Computed values

| compound | space group | functional | result |
|---|---|---|---|
| indium oxide fluoride (InOF) | Fddd | HSE06 | computed energy band gap 3.11 eV |
| Ir₇P₄Sc₃ | C2/m | r2SCAN | (ρλ)_max (worst transport axis) 47.5 ×10⁻¹⁶ Ω m² |
| ZnTiO3 | R-3c | r2SCAN | pressure coefficient of the band gap dE_g/dP 14.5 meV/GPa; computed dE_g/d ln V -3.13 eV; computed logarithmic volume derivative of the minimum direct bandgap -2.80 eV; bulk modulus 215 GPa |
| GeSi₂Ti₅ | I4/mcm | r2SCAN | volume per atom 15.6 Å³/atom |